| Compound | Space group | Case | Theory | Remark | Result |
|---|---|---|---|---|---|
| 4H-silicon carbide | - | Al–Be complex (Al_Si–Be_Si), 4H polytype, charge 0, spin 1/2, on the hexagonal site of Si and the quasi-cubic site of Si, about Cs symmetry, nucleus: Si with 4 C at 1.87 to 1.91 Å, 1.87 Å from the atom with the most spin, mean of 2 alike | HSE | the ground state is unsure; may be spin-contaminated | local spin population from Voronoi analysis 0.004 electrons; Ns↑ − Ns↓ in the atom's PAW sphere -0.002 electrons; p contribution to the site's PAW-sphere spin magnetisation -0.003 electrons; Nd↑ − Nd↓ in the atom's PAW sphere 0.007 electrons |
| cubic yttrium(III) oxide | No. 206 | Y-site Al, charge -1, spin 1/2, on the Y site with 6 O at a mean 2.28 Å, about C1 symmetry, nucleus: Y with 6 O at 2.22 to 2.47 Å, with the most spin | HSE | - | local spin population from Voronoi analysis 0.205 electrons; Ns↑ − Ns↓ in the atom's PAW sphere 0.014 electrons; p contribution to the site's PAW-sphere spin magnetisation 0.027 electrons; Nd↑ − Nd↓ in the atom's PAW sphere 0.097 electrons; f-electron spin density integrated over the atomic PAW sphere 0.003 electrons |
| hexagonal lanthanum(III) oxide | - | La-site Ni, charge -2, spin 1/2, about C1 symmetry, nucleus: La with 7 O at 2.33 to 2.98 Å, 3.51 Å from the atom with the most spin, mean of 2 alike | HSE | - | local spin population from Voronoi analysis 0.000 electrons |
| HfZrO4 | Pc | La on Hf's site next to Y on Zr's site, polar orthorhombic phase, Hf and Zr in alternate (001) planes, charge -1, spin 1/2, about C1 symmetry, nucleus: Hf with 7 O at 2.02 to 2.22 Å, 2.2 Å from the atom with the most spin | r2SCAN on HSE06 geometries | this charge is never the stable one; the defect's images may have set the spin's place | local spin population from Voronoi analysis -0.016 electrons |
| monoclinic HfO2 | P21/c | Sc on Hf's site next to Ta on Hf's site, charge -1, spin 1/2, about C1 symmetry, nucleus: Sc with 7 O at 2.06 to 2.34 Å, part of the defect, 3.25 Å from the atom with the most spin | DD-PBE0 on HSE06 geometries | - | local spin population from Voronoi analysis 0.002 electrons |
| ZrSiO4 | I41/amd | P on Si's site next to interstitial H, charge -1, spin 1/2, about C1 symmetry, nucleus: Si with 4 O at 1.62 to 1.63 Å, 3.01 Å from the atom with the most spin | r2SCAN on HSE06 geometries | this charge is never the stable one | local spin population from Voronoi analysis 0.001 electrons |
| diamond cubic Si | Fd-3m | Au on Si's site next to interstitial Mn, charge +1, spin 3/2, about C3v symmetry, nucleus: Au with 4 Si at 2.34 to 2.50 Å and 1 Mn at 2.57 Å, part of the defect, 2.57 Å from the atom with the most spin | DD-PBE0 on HSE06 geometries | may be spin-contaminated; sensitive to the k-mesh | local spin population from Voronoi analysis -0.193 electrons |
| cubic boron nitride | - | C–Si complex (C_B–Si_B), charge +1, spin 1/2, about Cs symmetry, nucleus: Si with 4 N at 1.63 to 1.69 Å, part of the defect, 2.84 Å from the atom with the most spin | DD-PBE0 on HSE06 geometries | this charge is never the stable one | local spin population from Voronoi analysis 0.005 electrons |
| germanium | - | Bi–vacancy pair (E center) (Bi_Ge–V_Ge), at the measured lattice, charge 0, spin 1/2, about Cs symmetry, nucleus: Ge with 3 Ge at 2.46 to 2.49 Å, 3.59 Å from the atom with the most spin | DD-PBE0 on HSE06 geometries | probably depends on the cell's size; sensitive to the k-mesh | local spin population from Voronoi analysis 0.001 electrons |
| monoclinic zirconium oxide | No. 14 | N–Nb complex (N_O–Nb_Zr), charge +1, spin 1/2, on the O site with 3 Zr at a mean 2.09 Å, about C1 symmetry, nucleus: O with 1 Nb at 1.91 Å and 2 Zr at 2.18 to 2.26 Å, 2.66 Å from the atom with the most spin | r2SCAN on HSE06 geometries | this charge is never the stable one | local spin population from Voronoi analysis 0.070 electrons |
| zinc-blende GeSi | No. 216 | Si-site Re, an ordered alloy, charge +1, spin 1, about Td symmetry, nucleus: Ge with 3 Si at 2.41 Å and 1 Re at 2.46 Å, 2.46 Å from the atom with the most spin, mean of 4 alike | HSE | a mean over unlike nuclei or directions | local spin population from Voronoi analysis -0.023 electrons; Ns↑ − Ns↓ in the atom's PAW sphere -0.008 electrons; p contribution to the site's PAW-sphere spin magnetisation -0.045 electrons; Nd↑ − Nd↓ in the atom's PAW sphere 0.012 electrons |
| gallium(III) phosphide | - | vacancy–H complex (V_Ga–Hᵢ), charge -1, spin 1/2, about Cs symmetry, nucleus: Ga with 4 P at 2.35 to 2.38 Å, 2.35 Å from the atom with the most spin, mean of 2 alike | r2SCAN on HSE06 geometries | - | local spin population from Voronoi analysis 0.009 electrons |
| indium(III) phosphide | - | N–vacancy complex (N_P–V_P), charge 0, spin 1/2, about C1 symmetry, nucleus: In with 1 N at 2.23 Å and 3 P at 2.58 to 2.59 Å, 3.72 Å from the atom with the most spin | PBEsol on HSE06 geometries | this charge is never the stable one | local spin population from Voronoi analysis 0.021 electrons |
| rutile stannic oxide | No. 136 | Sn-site Cu, charge 0, spin 3/2, about C2v symmetry, nucleus: Cu with 6 O at 1.92 to 2.08 Å, part of the defect and with the most spin | PBEsol on HSE06 geometries | the ground state is unsure | local spin population from Voronoi analysis 0.935 electrons |
| aluminum nitride | - | Si–Ti complex (Si_Al–Ti_Al), charge 0, spin 1, about C1 symmetry, nucleus: Ti with 4 N at 2.06 to 2.18 Å, part of the defect and with the most spin | DD-PBE0 on HSE06 geometries | - | local spin population from Voronoi analysis 1.591 electrons |
| alpha-quartz germanium oxide | - | Ge-site Y, charge +2, spin 3/2, about C1 symmetry, nucleus: Ge with 4 O at 1.74 to 1.79 Å, 1.79 Å from the atom with the most spin | DD-PBE0 on HSE06 geometries | a lower, rearranged state exists; a state with opposed spins is lower; the ground state is unsure | local spin population from Voronoi analysis -0.008 electrons |